Simulation summary

Within r2SCAN, HoB2 (holmium diboride) in P6/mmm, no. 191 is found to have a Ho 5d partial density of states at the Fermi level per eV per Ho atom of 0.53 and a B 2p partial density of states at the Fermi level per eV per B atom of 0.14.

Within r2SCAN, Hf3 Mn1 Pt12 in P4/mmm, no. 123 is found to have an average Bader charge of Hf of 2.00 e, an average Bader charge of Mn of 1.11 e and an average Bader charge of Pt of -0.59 e.

Within r2SCAN, Pt4 Rh1 in R-3m, no. 166 is found to have an avg. Bader vol. (Rh) of 13.7 Å3 and an avg. Bader vol. (Pt) of 15.4 Å3.

Within r2SCAN+rVV10, Sc2Te3 (scandium sesquitelluride) in R-3m, no. 166 is found to have an electron density-of-states effective mass of 1.6 m0, an effective density of states in the conduction band at room temperature of 5.1e+19 per cm³, a CB1–CB2 separation of 0.70 eV, an effective mass (holes) of 0.46 m0, a hole DOS mass mdh of 1.4 m0 and a 300 K effective density of valence-band states NV of 4.2e+19 per cm³.

Within r2SCAN, La2HfIr4Si3 in P-4m2 is found to have a free-carrier plasma energy without interband screening of 3.19 eV, a smallest eigenvalue of the unscreened plasma frequency tensor of 2.42 eV, a lowest-energy plasmon of 16.09 eV, a solar absorptance at zero transmittance of 52 %, a visible light transmittance of a 10 nm film of 31 % and a hyperbolic bandwidth of 0.00 eV.

Within r2SCAN, Ag1 Ir1 O6 Pd1 in P-31c, no. 163 is found to have an on-site magnetic moment m_Ag of -0.05 μB, an on-site magnetic moment m_Pd of 0.04 μB, an on-site magnetic moment m_Ir of 0.73 μB and an on-site magnetic moment m_O of 0.13 μB.

Within r2SCAN+rVV10, KTl2VS4 in Pmn21 is found to have an energy above the convex hull of 79 meV atom⁻¹, a cohesive energy of the solid of 3.72 eV/atom, a density ρ of 4.36 g cm⁻³ and a formation energy per atom including spin-orbit coupling of -0.833 eV/atom.

ZrRuP (zirconium ruthenium phosphide) in Pnma, no. 62 was studied in r2SCAN, where its absorption cross section per particle volume (C_abs/V) for a small sphere immersed in water, 400 to 700 nm equals 11 μm²/μm³ and its absorption cross section per particle volume (C_abs/V) for a small sphere immersed in water, 700 to 1350 nm equals 3.2 μm²/μm³.

Cr1 Pd6 Ti1 in P4/mmm, no. 123 was studied in r2SCAN, where its modulus of the chromium nuclear quadrupole coupling e²Qq/h equals 4.86 MHz and its highest pure quadrupole resonance frequency of chromium equals 2.43 MHz.

Within r2SCAN shifted to the HSE06 gap, Ga1 H1 Ra1 Si1 in P3m1, no. 156 is found to have a refractive index at 589 nm (E ⊥ c) of 4.38 and a refractive index along the c axis at 589 nm of 3.69.

Within r2SCAN, Ag1 Ba1 Ga1 in P213, no. 198 is found to have a L* of 81, an a* (CIELAB colour) of -4, a CIELAB b* (+ yellow, − blue) of 5 and a CIELAB chroma C* of 6.

Within r2SCAN, Mo1 Rh6 V1 in P-6m2, no. 187 is found to have a second-order elastic constant C11 of 493 GPa, a second-order elastic constant C12 of 180 GPa, a second-order elastic constant C13 of 176 GPa, a second-order elastic constant C33 of 546 GPa and a second-order elastic constant C44 of 120 GPa.